Q: What does LDA give for orthorhombic Si2GeO6 (C222)?
A: The formation enthalpy is -2.60 eV per atom.